| Compound | System | Method | Remark | Bond length O-Si [Å] | Bond length O-Si (to the adsorbate) [Å] |
|---|---|---|---|---|---|
| dehydrated a-SiO₂ surface carrying free OH groups (1.4 per nm²) alongside strained, exposed Si atoms | surface O atom (bonded to Si, and to Si of the adsorbate; 0.9 Å below the adsorbate-free surface's top heavy atom) beside reacted SiH2(NEt2)2 (split into C4H12NSi (on O) and C4H10N (on Si)), 0.69 nm⁻² coverage | r²SCAN+rVV10 | one small patch, and a learned potential made the glass; the surface is metastable, as it has a lower form; other products may be lower | 1.61 | 1.62 |